DFT results

Formula	Symmetry	Case	Functional	Result	measured
monoclinic lanthanum diantimonide	#14	(010) face, 3.6 Å thick film	hybrid DFT (HSE06)	calculated band gap 0.00 eV	bulk LaSb2 (Cmce): band gap = 0 eV (a metal, no gap)
monoclinic Cs2Cu2Cd2SeS3	#8	-	DFT-PBEsol	atomic volume 26.6 Å³ per atom	-
rhombohedral Sc2ZrN2	#166	(11-20) face, 9.6 Å thick film	DFT-PBEsol	workfunction 3.04 eV	-
tetragonal SrCuCrAs2	#119	-	DFT-PBEsol	total magnetic moment per atom 0.59 Bohr magnetons per atom	-